Simulation summary

When RuMo (space group Cmmm) is calculated with r2SCAN meta-GGA, the bulk modulus is 294 GPa. We ran the RPA on a second structure type (on r2SCAN's orbitals) on In2SiTe (space group I-42d) and found that its relative energy of the α-NaFeO2-type form by the RPA is 166 meV per atom and its absolute RPA energy difference from the α-NaFeO2-type form is 166 meV per atom. When TaZrC2 (space group R-3m) is calculated with the RPA on the volume (on r2SCAN's orbitals), the volume by the RPA is 11.85 Å³ per atom. When CsSe4 (space group P21/c) is calculated with r2SCAN+rVV10, the formation energy is -0.53 eV/atom. When CuC4H4O4·H2O (space group P-1) is calculated with r2SCAN+rVV10, the largest atomic moment is 0.67 μB, the magnetisation is 0.00 T and the lead of parallel spins over the best other order is -26 meV per magnetic atom. When SiAs4S8 (space group F-43m) is calculated with HSE06 hybrid DFT, the calculated band gap is 1.61 eV. We ran r2SCAN meta-GGA on Th5GaSe4 (space group I4/m) and found that its density is 9.55 g/cm³, its energy above competing phases is 3 meV/atom, its cohesive energy is 5.79 eV/atom and its states at Fermi level is 0.60 per eV per atom. We ran the RPA on formation and cohesion (on r2SCAN's orbitals) on BeSiAsP (space group Cc) and found that its cohesive energy by the RPA is 3.85 eV per atom.